DFT results

| compound | space group | case | method | result |
|---|---|---|---|---|
| Fe2Co5Ni2Si | P4/mmm, #123 | - | LDA | computed energy gap 0.00 eV |
| NbMoGa6 | P4/mmm, #123 | using the NbMoAl6 cell parameters | OFR2 | net spin moment 0.10 μ_B/atom |
| Y3ScGa2Se6 | Cm | +1.6% biaxial strain in the (100) plane | PBEsol | computed energy gap 0.00 eV |
| Au2CuSbS4 | I-42m, #121 | - | PBEsol | density of states N(E) averaged over approximately EF ± 0.2 eV 0.456 states/eV per atom |